DFT results

Mo1 O12 Pr6 (space group R-3); r2SCAN shifted to the HSE06 gap; RI at 589 nm (polarization ⊥ c): 2.20; n (E ∥ c, λ = 589 nm): 2.16
Gd2Be2GeO7 (space group P-421m); r2SCAN shifted to the HSE06 gap; RI at 589 nm (polarization ⊥ c): 1.88; n (E ∥ c, λ = 589 nm): 1.85
Cd1 Cs2 Hf1 S4 (space group Fddd); r2SCAN+rVV10 shifted to the HSE06 gap; refractive index along the a axis at 589 nm: 2.12; index of refraction along b at a wavelength of 589 nm: 2.06; n (E ∥ c, λ = 589 nm): 2.03
I6 Mn1 Na2 Sn1 (space group R3); r2SCAN+U+rVV10 shifted to the HSE06 gap; RI at 589 nm (polarization ⊥ c): 2.40; n (E ∥ c, λ = 589 nm): 2.43
Ba2 In2 O5 (space group I-42m); r2SCAN shifted to the HSE06 gap; RI at 589 nm (polarization ⊥ c): 2.04; n (E ∥ c, λ = 589 nm): 2.01
Al1 Ca2 O6 V1 (space group P21/c); r2SCAN shifted to the HSE06 gap; refractive index at 589 nm nearly normal to the bc plane: 2.51; index of refraction along b at a wavelength of 589 nm: 2.52; index of refraction at 589 nm for light polarized 10° from the c-axis: 2.52
C4H14Cl2NO8Sm (space group P21); r2SCAN+rVV10 shifted to the HSE06 gap; index of refraction along b at a wavelength of 589 nm: 1.60; real part of the refractive index at 589 nm with the electric field 12° off the a axis: 1.61; index of refraction at 589 nm for light polarized 10° from the c-axis: 1.65
F6 Fe1 Rb2 Sb1 (space group I4/mmm); r2SCAN+U shifted to the HSE06 gap; RI at 589 nm (polarization ⊥ c): 1.72; n (E ∥ c, λ = 589 nm): 1.70
Li2LaBiSe4 (space group P2/m); r2SCAN shifted to the HSE06 gap with spin–orbit coupling; real part of the refractive index at 589 nm with the electric field 24° off the a axis: 3.72; index of refraction at 589 nm for light polarized 45° from the c-axis: 3.86; index of refraction along b at a wavelength of 589 nm: 4.13
Li4Mn3Fe3Sb2O16 (space group P1); r2SCAN+U shifted to the HSE06 gap; index of refraction at 589 nm for light polarized 7° from the c-axis: 2.15; index of refraction at 589 nm along a principal axis tilted 10° from b: 2.20; real part of the refractive index at 589 nm with the electric field 21° off the a axis: 2.23
Ac3 La1 Rb4 S8 (space group R-3m); r2SCAN+rVV10 shifted to the HSE06 gap; RI at 589 nm (polarization ⊥ c): 2.20; n (E ∥ c, λ = 589 nm): 2.09
Bi6O7Cl3F (space group Pnma); r2SCAN shifted to the HSE06 gap; refractive index along the a axis at 589 nm: 2.30; index of refraction along b at a wavelength of 589 nm: 2.41; n (E ∥ c, λ = 589 nm): 2.30
Ba3 In2 Np1 O9 (space group P-3m1); r2SCAN shifted to the HSE06 gap; RI at 589 nm (polarization ⊥ c): 2.15; n (E ∥ c, λ = 589 nm): 2.18
As2 Ca1 F13 H1 (space group P21/c); r2SCAN shifted to the HSE06 gap; index of refraction at 589 nm for light polarized 41° from the c-axis: 1.39; index of refraction along b at a wavelength of 589 nm: 1.39; real part of the refractive index at 589 nm with the electric field 28° off the a axis: 1.40
Cl9 K3 Mg2 Pb1 (space group P-3m1); r2SCAN shifted to the HSE06 gap with spin–orbit coupling; RI at 589 nm (polarization ⊥ c): 1.75; n (E ∥ c, λ = 589 nm): 1.79
Cl8 Fe2 Fr1 Na1 (space group C2/m); r2SCAN+U+rVV10 shifted to the HSE06 gap; index of refraction at 589 nm along a principal axis tilted 22° from b: 1.76; real part of the refractive index at 589 nm with the electric field 22° off the a axis: 1.76; refractive index n for 589 nm light polarised normal to (001): 1.79
Ba1 Pb2 Sr3 (space group Pmc21); r2SCAN shifted to the HSE06 gap with spin–orbit coupling; refractive index along the a axis at 589 nm: 3.10; index of refraction along b at a wavelength of 589 nm: 3.20; n (E ∥ c, λ = 589 nm): 3.04
FeCH3PO3·H2O (space group P21); r2SCAN+rVV10 shifted to the HSE06 gap; n (λ = 589 nm, E nearly ⊥ ab): 1.56; real part of the refractive index at 589 nm with the electric field 8° off the a axis: 1.58; index of refraction along b at a wavelength of 589 nm: 1.59
Na2BaNb2O7 (space group Imm2); r2SCAN shifted to the HSE06 gap; refractive index along the a axis at 589 nm: 2.10; index of refraction along b at a wavelength of 589 nm: 2.11; n (E ∥ c, λ = 589 nm): 2.03
Ca1 O4 W1 (space group P2/c); r2SCAN shifted to the HSE06 gap; index of refraction along b at a wavelength of 589 nm: 2.04; index of refraction at 589 nm for light polarized 6° from the c-axis: 2.05; refractive index at 589 nm nearly normal to the bc plane: 2.16; vs experimental value: Ca1 O4 W1 (scheelite, I41/a): refractive index 1.92 (at 589 nm, in the basal plane)
Br6 I2 Np1 Rb1 (space group P-1); r2SCAN+rVV10 shifted to the HSE06 gap; index of refraction at 589 nm for light polarized 32° from the c-axis: 1.86; index of refraction at 589 nm along a principal axis tilted 54° from b: 2.26; real part of the refractive index at 589 nm with the electric field 37° off the a axis: 3.22
Ba1 Ge1 O6 W1 (space group P-31c); r2SCAN shifted to the HSE06 gap; RI at 589 nm (polarization ⊥ c): 2.04; n (E ∥ c, λ = 589 nm): 1.96
Bi1 In3 Te6 (space group P21/m); r2SCAN+rVV10 shifted to the HSE06 gap; real part of the refractive index at 589 nm with the electric field 11° off the a axis: 4.03; index of refraction along b at a wavelength of 589 nm: 4.16; index of refraction at 589 nm for light polarized 38° from the c-axis: 4.65
C9H13Cl2NO2 (space group P21); r2SCAN+rVV10 shifted to the HSE06 gap; n (λ = 589 nm, E nearly ⊥ ab): 1.67; index of refraction along b at a wavelength of 589 nm: 1.69; real part of the refractive index at 589 nm with the electric field 5° off the a axis: 1.71